formula; theory; remark; result
crystalline MoW in contact with a-Al2O3, interfacial oxygen 4.5 nm⁻²; r2SCAN with HSE06 band edges; "a learned potential made the glass; doubtful"; p-SBH 3.763 eV
crystalline NbPt in contact with a-HfO2; r2SCAN with HSE06 band edges; "a learned potential made the glass; doubtful"; p-SBH 3.728 eV
crystalline Mo3VC4 on amorphous ZrO2 with 2 O/nm² between them; r2SCAN with HSE06 band edges; "a learned potential made the glass; doubtful"; p-SBH 4.012 eV
crystalline Nb3Ti in contact with a-ZrO2, interfacial oxygen 7 nm⁻²; r2SCAN with HSE06 band edges; "a learned potential made the glass; doubtful"; p-SBH 3.996 eV
MoSc in contact with a-ZrO2; r2SCAN with HSE06 band edges; "a learned potential made the glass; doubtful"; p-SBH 4.302 eV
crystalline Os3Zr in contact with a-HfO2, interfacial oxygen 2 nm⁻²; r2SCAN with HSE06 band edges; "a learned potential made the glass; doubtful"; p-SBH 3.558 eV
Zr(0001)/BiOCl(001); r2SCAN+rVV10 with HSE06 band edges; this method failed a lab check: a barrier's change between two metals on one substrate; p-SBH 1.85 eV
crystalline Hf3MoC4 in contact with a-HfO2, interfacial oxygen 7 nm⁻²; r2SCAN with HSE06 band edges; "a learned potential made the glass; doubtful"; p-SBH 4.09 eV
amorphous La1O1.09N0.27 on 4H-SiC; r2SCAN with hybrid band edges; a learned potential made the glass; valence band offset (4H-SiC relative to La1O1.09N0.27) 0.60 eV
crystalline Ta3AlN4 on amorphous ZrO2 with 2 O/nm² between them; r2SCAN with HSE06 band edges; "a learned potential made the glass; doubtful"; p-SBH 3.804 eV
largely disordered AlHf in contact with a-ZrO2; r2SCAN with HSE06 band edges; "a learned potential made the glass; doubtful"; p-SBH 4.202 eV
crystalline Hf3TaC4 in contact with a-ZrO2, interfacial oxygen 7 nm⁻²; r2SCAN with HSE06 band edges; "a learned potential made the glass; doubtful"; p-SBH 4.291 eV
amorphous Be0.9P0.1O1.15 on 4H-SiC; r2SCAN with hybrid band edges; a learned potential made the glass; valence band offset (4H-SiC relative to Be0.9P0.1O1.15) 2.777 eV
film of a-Si0.8Ti0.2O1.71N0.19 on GaN; r2SCAN with hybrid band edges; a learned potential made the glass; valence band offset (GaN relative to Si0.8Ti0.2O1.71N0.19) 1.201 eV
crystalline W3MoN4 in contact with a-Al2O3, interfacial oxygen 4.5 nm⁻²; r2SCAN with HSE06 band edges; "a learned potential made the glass; doubtful"; p-SBH 3.102 eV
SbW on amorphous Al2O3; r2SCAN with HSE06 band edges; "a learned potential made the glass; doubtful"; p-SBH 3.698 eV
Ti on amorphous SiO2; r2SCAN with HSE06 band edges; "a learned potential made the glass; doubtful"; p-SBH 5.496 eV
crystalline Ti3Re on amorphous ZrO2; r2SCAN with HSE06 band edges; "a learned potential made the glass; doubtful"; p-SBH 4.197 eV
crystalline TaTiC2 in contact with a-Al2O3, interfacial oxygen 4.5 nm⁻²; r2SCAN with HSE06 band edges; "a learned potential made the glass; doubtful"; p-SBH 4.214 eV
film of a-Sr0.8Al0.2O0.8N0.2 on 4H-SiC; r2SCAN with hybrid band edges; a learned potential made the glass; valence band offset (4H-SiC relative to Sr0.8Al0.2O0.8N0.2) 0.049 eV
film of a-Y0.8Nb0.2O1.7 on GaN; r2SCAN with hybrid band edges; a learned potential made the glass; valence band offset (GaN relative to Y0.8Nb0.2O1.7) 1.148 eV
film of a-B0.8Zn0.2O1.4 on GaN; r2SCAN with hybrid band edges; a learned potential made the glass; valence band offset (GaN relative to B0.8Zn0.2O1.4) 1.905 eV
crystalline Ti3Mo in contact with a-HfO2, interfacial oxygen 7 nm⁻²; r2SCAN with HSE06 band edges; "a learned potential made the glass; doubtful"; p-SBH 4.262 eV
amorphous Si0.6Al0.4O1.8 on 4H-SiC; r2SCAN with hybrid band edges; a learned potential made the glass; valence band offset (4H-SiC relative to Si0.6Al0.4O1.8) 3.514 eV
CaMg in contact with a-HfO2; r2SCAN with HSE06 band edges; "a learned potential made the glass; doubtful"; p-SBH 4.575 eV
MgRu in contact with a-Al2O3; r2SCAN with HSE06 band edges; "a learned potential made the glass; doubtful"; p-SBH 4.964 eV
Cd(0001)/1L-BiOBr junction; r2SCAN+rVV10 with HSE06 band edges; this method failed a lab check: a barrier's change between two contacts, against spectra; p-SBH 3.528 eV
crystalline Mg on amorphous ZrO2; r2SCAN with HSE06 band edges; "a learned potential made the glass; doubtful"; p-SBH 4.387 eV
crystalline Ta3Hf in contact with a-Al2O3, interfacial oxygen 4.5 nm⁻²; r2SCAN with HSE06 band edges; "a learned potential made the glass; doubtful"; p-SBH 4.464 eV
crystalline MoTiN2 in contact with a-HfO2; r2SCAN with HSE06 band edges; "a learned potential made the glass; doubtful"; p-SBH 4.22 eV
crystalline HfN in contact with a-HfSiO4, interfacial oxygen 7 nm⁻²; r2SCAN with HSE06 band edges; "a learned potential made the glass; doubtful"; p-SBH 4.358 eV
crystalline W3Zr in contact with a-HfO2, interfacial oxygen 4.5 nm⁻²; r2SCAN with HSE06 band edges; "a learned potential made the glass; doubtful"; p-SBH 4.068 eV